DFT results

Formula; Symmetry; Functional; Result
Ag2CaGeS4; I222; r2SCAN shifted to the HSE06 gap; "refractive index at 589 nm (along a) 2.72; refractive index at 589 nm (along b) 2.48; refractive index at 589 nm (along c) 2.69"
CuInS5Sb2; Cmc21; r2SCAN shifted to the HSE06 gap; "refractive index at 589 nm (along a) 4.35; refractive index at 589 nm (along b) 4.13; refractive index at 589 nm (along c) 3.84"
Br7Rh3S; P3m1; r2SCAN+rVV10 shifted to the HSE06 gap; "refractive index at 589 nm (across c) 3.26; refractive index at 589 nm (along c) 2.94"
BiK2S4Sb; P2/m; r2SCAN shifted to the HSE06 gap + spin-orbit coupling; "refractive index at 589 nm (perpendicular to the ab plane) 3.05; refractive index at 589 nm (along b) 3.71; refractive index at 589 nm (along a) 3.75"
KCd2Zn2P3; R-3m; r2SCAN shifted to the HSE06 gap; "refractive index at 589 nm (across c) 3.55; refractive index at 589 nm (along c) 3.41"
Br5In4Tl; Immm; r2SCAN+rVV10 shifted to the HSE06 gap; "refractive index at 589 nm (along a) 2.70; refractive index at 589 nm (along b) 2.71; refractive index at 589 nm (along c) 2.70"
(NH4)2Fe(C2O4)Cl3·2H2O; P21/m; r2SCAN+U+rVV10 shifted to the HSE06 gap; "refractive index at 589 nm (nearly perpendicular to the ab plane) 1.59; refractive index at 589 nm (along b) 1.67; refractive index at 589 nm (at 3° from a) 1.75"
Ag4Ge2HgS7; Cc; r2SCAN shifted to the HSE06 gap; "refractive index at 589 nm (at 41° from c) 2.83; refractive index at 589 nm (along b) 2.84; refractive index at 589 nm (at 44° from a) 2.97"
Ba2MgS3; Pnma; r2SCAN+rVV10 shifted to the HSE06 gap; "refractive index at 589 nm (along a) 2.21; refractive index at 589 nm (along b) 2.22; refractive index at 589 nm (along c) 2.21"
C6H8N4S; C2/c; r2SCAN+rVV10 shifted to the HSE06 gap; "refractive index at 589 nm (at 43° from a) 1.61; refractive index at 589 nm (at 11° from c) 2.02; refractive index at 589 nm (along b) 2.19"
GdLa3N4; P1; r2SCAN shifted to the HSE06 gap; "refractive index at 589 nm (at 57° from a) 3.25; refractive index at 589 nm (at 35° from b) 3.51; refractive index at 589 nm (at 23° from c) 3.48"
BiNiNpO6; P-31c; r2SCAN+U shifted to the HSE06 gap; "refractive index at 589 nm (across c) 2.64; refractive index at 589 nm (along c) 2.71"
CeCuOTe; P21/m; r2SCAN shifted to the HSE06 gap; "refractive index at 589 nm (at 25° from c) 2.82; refractive index at 589 nm (along b) 2.86; refractive index at 589 nm (at 23° from a) 2.95"
C10H18N2O7; Pc; r2SCAN+rVV10 shifted to the HSE06 gap; "refractive index at 589 nm (at 32° from c) 1.59; refractive index at 589 nm (at 16° from a) 1.65; refractive index at 589 nm (along b) 1.65"
AtBrGa2; C2/m; r2SCAN+rVV10 shifted to the HSE06 gap; "refractive index at 589 nm (along b) 2.23; refractive index at 589 nm (at 10° from c) 2.53; refractive index at 589 nm (nearly perpendicular to the bc plane) 2.59"
CrGeKSe3; P21/m; r2SCAN+rVV10 shifted to the HSE06 gap; "refractive index at 589 nm (at 17° from c) 2.90; refractive index at 589 nm (at 37° from a) 3.30; refractive index at 589 nm (along b) 4.43"
H8K3RbZn2; P-3m1; r2SCAN shifted to the HSE06 gap; "refractive index at 589 nm (across c) 1.68; refractive index at 589 nm (along c) 1.71"
C16H10HgN4O2; P-1; r2SCAN+rVV10 shifted to the HSE06 gap; "refractive index at 589 nm (at 53° from a) 1.62; refractive index at 589 nm (at 17° from c) 2.12; refractive index at 589 nm (at 40° from b) 2.56"
AcO4RbTi; P21/m; r2SCAN shifted to the HSE06 gap; "refractive index at 589 nm (along b) 1.71; refractive index at 589 nm (along c) 1.72; refractive index at 589 nm (perpendicular to the bc plane) 1.80"
FrHo5S8; C2/m; r2SCAN+rVV10 shifted to the HSE06 gap; "refractive index at 589 nm (at 18° from c) 2.34; refractive index at 589 nm (at 32° from a) 2.41; refractive index at 589 nm (along b) 2.46"
Cu3P4S3Br3; Pnma; r2SCAN shifted to the HSE06 gap; "refractive index at 589 nm (along a) 2.56; refractive index at 589 nm (along b) 2.51; refractive index at 589 nm (along c) 2.34"
CaEuO7P2; P-1; r2SCAN shifted to the HSE06 gap; "refractive index at 589 nm (at 43° from a) 1.66; refractive index at 589 nm (at 39° from b) 1.67; refractive index at 589 nm (at 24° from c) 1.69"
Mg2O4Pt; Imma; r2SCAN shifted to the HSE06 gap; "refractive index at 589 nm (along a) 2.03; refractive index at 589 nm (along b) 2.19; refractive index at 589 nm (along c) 2.15"
CrF6KSr; P-31c; r2SCAN+U shifted to the HSE06 gap; "refractive index at 589 nm (across c) 1.44; refractive index at 589 nm (along c) 1.41"
Ca2H5Ir; I4mm; r2SCAN shifted to the HSE06 gap; "refractive index at 589 nm (across c) 2.57; refractive index at 589 nm (along c) 2.80"
Na3NpO4; Fmmm; r2SCAN shifted to the HSE06 gap; "refractive index at 589 nm (along a) 1.78; refractive index at 589 nm (along b) 1.93; refractive index at 589 nm (along c) 1.94"
Cl3Cs; Pnma; r2SCAN+rVV10 shifted to the HSE06 gap; "refractive index at 589 nm (along a) 2.14; refractive index at 589 nm (along b) 1.59; refractive index at 589 nm (along c) 2.13"
Br2Eu; P-3m1; r2SCAN+rVV10 shifted to the HSE06 gap; "refractive index at 589 nm (across c) 1.88; refractive index at 589 nm (along c) 1.76"
γ-glycine (C2H5O2N); -; r2SCAN+rVV10 shifted to the HSE06 gap; "refractive index at 589 nm (across c) 1.63; refractive index at 589 nm (along c) 1.62"
Ag2Br6Os; R-3; r2SCAN+rVV10 shifted to the HSE06 gap; "refractive index at 589 nm (across c) 1.81; refractive index at 589 nm (along c) 2.16"
Na2CdIrCl8; P2/m; r2SCAN+rVV10 shifted to the HSE06 gap; "refractive index at 589 nm (at 4° from a) 1.51; refractive index at 589 nm (nearly perpendicular to the ab plane) 1.73; refractive index at 589 nm (along b) 2.07"
Dy3Li4S8Tm; R-3m; r2SCAN shifted to the HSE06 gap; "refractive index at 589 nm (across c) 2.48; refractive index at 589 nm (along c) 2.37"